First-principles data

r²SCAN+rVV10 gives ordered Sr0.5Ca0.5Te0.5Se0.5 (R3m) a heat capacity per unit mass at constant volume and 298 K of 0.289 J g⁻¹ K⁻¹.

r2SCAN meta-GGA predicts that BaSi(BO3)2 (R-3) has a heat capacity per unit mass at constant volume and 298 K of 0.523 J g⁻¹ K⁻¹.

r2SCAN meta-GGA gives α-quartz GeO2 (P3121) a heat capacity per unit mass at constant volume and 298 K of 0.498 J g⁻¹ K⁻¹.

r2SCAN meta-GGA gives M'-LuTaO4 a heat capacity per unit mass at constant volume and 298 K of 0.270 J g⁻¹ K⁻¹.

r2SCAN meta-GGA gives K2(OH)Br (P21/m) a heat capacity per unit mass at constant volume and 298 K of 0.599 J g⁻¹ K⁻¹.

r2SCAN meta-GGA predicts that Ca3Al2O6 (I4/mmm) has a heat capacity per unit mass at constant volume and 298 K of 0.761 J g⁻¹ K⁻¹.

r2SCAN meta-GGA predicts that SrZrTeO6 (P312) has a heat capacity per unit mass at constant volume and 298 K of 0.420 J g⁻¹ K⁻¹.

r²SCAN+U predicts that Na2CoGeO4 (Pmn21) has a heat capacity per unit mass at constant volume and 298 K of 0.646 J g⁻¹ K⁻¹.